Calculated properties

Compound, Symmetry, Case, Method, Remark, Calculated Eg [eV]
GaBNAs, "P-6m2, No. 187", ε_biax = +0.5% in the (0001) plane, LDA (VWN), doubtful: the gap is so narrow that the bands may be crossed or inverted, 0.11
Y-Ti-Pt-Pd compound YTiPtPd, "F-43m, No. 216", -, HSE06, -, 0.00
MgCN2, "Pnma, No. 62", P = 6 GPa, HSE06, -, 5.76
BiSbAlS4Br, "Cm, No. 8", ε_biax = -2.4% in the (001) plane, HSE06+D3(BJ), -, 2.02